Calculated properties

At the RPBE level, grain boundary diffusion of Ge along the Σ5 (210)[001] symmetric tilt grain boundary in fcc Ir (remark: the same calculation in r2SCAN missed its lab check) shows an E_m of the substitutional Ge–Ir vacancy pair along [001] of 1.39 eV, an E_m of the substitutional Ge–Ir vacancy pair along [1-20] of 1.81 eV, an E_m of the Ge interstitial/interstitialcy along [001] of 1.13 eV and an E_m of the Ge interstitial/interstitialcy along [1-20] of 1.94 eV.